Calculated properties

With GGA-PBE, we obtain for the (111) surface of CeOs2 (Fd-3m) a work function of 2.74 eV.
Calculations on CeZrSb (I4/mmm) with r²SCAN+rVV10 yield a formation energy from the elements of -0.88 eV atom⁻¹.